formula	space group	system	theory	remark	formation energy [eV]
Ga₅Mg	C2/m, no. 12	neutral Mg vacancy, 36-site supercell, μ_Mg at the Mg-rich limit	r²SCAN	doubtful	0.6
Ga₄NiRh₃Ca₂	P4̄m2, no. 115	neutral Ca self-interstitial, 30 atoms per supercell, pure elements as reference	GGA-PBEsol	-	2.7
Ga₄Zn₄Y₃	C2/m, no. 12	neutral O at an interstitial site, 33 atoms per supercell, pure elements as reference	r2SCAN+D3(BJ)	doubtful: it includes the strain energy of another functional's geometry	-3.6
Ca3Pd4Bi2	C2/m	neutral Pd vacancy (10-fold site), 36-atom cell, from the pure elements	HSE06	doubtful: it includes the strain energy of another functional's geometry	0.8
Ba3Nb2TiO9	P-3m1	neutral Nb vacancy, 30-atom cell, from the pure elements	GGA-PBEsol	-	6.1
NbTi₄HfN₆	Pm, no. 6	neutral N vacancy (next to 1 Nb and 5 Ti), 24 atoms per supercell, pure elements as reference	r2SCAN+SOC	doubtful: it includes the strain energy of another functional's geometry	2.9
Al₅InP₂As₄	P1, no. 1	neutral In antisite on the Al site (site 4 of 5), 24 atoms per supercell, pure elements as reference	GGA-PBEsol	-	0.6
Nb₄AsP₃	Cm, no. 8	neutral As antisite on the P site (site 5 of 6), 32 atoms per supercell, pure elements as reference	OFR2	doubtful: it includes the strain energy of another functional's geometry	0.6
Ga₅HfSc₂	I4mm, no. 107	neutral Ga antisite on the Hf site, 64 atoms per supercell, pure elements as reference	vdW-DF3-opt2	doubtful: it includes the strain energy of another functional's geometry	1.0
ZnCdSe₂	C2, no. 5	neutral Zn vacancy (site 1 of 3), 36 atoms per supercell, pure elements as reference	GGA-PBEsol	doubtful	3.2
Ti5Al2N3	R-3m	neutral Al-on-Ti antisite (site 2 of 3), 40-atom cell, from the pure elements	r²SCAN	-	2.1
Al₄GaInSb₆	Pm, no. 6	neutral Ga vacancy, 48 atoms per supercell, pure elements as reference	r2SCAN+rVV10	doubtful	2.4
NbMo₂TiSe₈	Pmm2, no. 25	neutral Se vacancy (next to 2 Mo and 1 Ti), 24 atoms per supercell, pure elements as reference	PET-OMAD-S (machine-learned potential)	doubtful: it includes the strain energy of another functional's geometry	2.6
Zn₂BaGeSi	I4mm, no. 107	neutral Si antisite on the Zn site, 25 atoms per supercell, pure elements as reference	r²SCAN	-	1.2
NiPd₂VGe₂	P4̄m2, no. 115	neutral vanadium vacancy, 24 atoms per supercell, pure elements as reference	r2SCAN+rVV10	doubtful: it includes the strain energy of another functional's geometry	0.4
Al₆Cu₂RuW	Amm2, no. 38	neutral W antisite on the Cu site (14-fold site), 30 atoms per supercell, pure elements as reference	r2SCAN+D3(BJ)-ATM	-	0.3
Ga₈AsSb₇	Amm2, no. 38	neutral Ga vacancy (site 2 of 5), 32 atoms per supercell, pure elements as reference	PBEsol+D3(BJ)	doubtful: it includes the strain energy of another functional's geometry	2.1
Al₂GaAs₃	P3m1, no. 156	neutral As vacancy (next to 1 Al and 3 Ga), 24 atoms per supercell, pure elements as reference	GGA-PBEsol	-	3.1
Al₂CuPt₂MnTi₂	P4̄m2, no. 115	neutral Pt vacancy (site 2 of 2), 32 atoms per supercell, pure elements as reference	AM05	doubtful: it includes the strain energy of another functional's geometry	2.9
InCu₂AuS₄	I4̄2m, no. 121	neutral Au vacancy, 32 atoms per supercell, pure elements as reference	HSE06	doubtful: it includes the strain energy of another functional's geometry	1.4
Co₃Ru₃Mo₂	Amm2, no. 38	neutral Mo vacancy (site 1 of 2), 32 atoms per supercell, pure elements as reference	r²SCAN	-	3.6
AlCsCl₄	Pnma, no. 62	neutral Cl vacancy (site 1 of 3), 24 atoms per supercell, pure elements as reference	r2SCAN+D3(BJ)-ATM	-	4.3
TiTaNi2Si2	Amm2	neutral Si vacancy (14-fold site), 24-atom cell, from the pure elements	HSE06	doubtful: it includes the strain energy of another functional's geometry	2.1
Cs₃TeO₄F	P4̄3m, no. 215	neutral Te vacancy, 36 atoms per supercell, pure elements as reference	GGA-PBEsol	-	10.8